Calculated properties

When Al on Si's site next to Al on Si's site in Si2N2O in Cmc21 (charge 0, C1 symmetry) is calculated with r²SCAN, the aluminum–oxygen bond distance in the defect center is 1.692 Å and the net spin magnetic moment is 2 μB.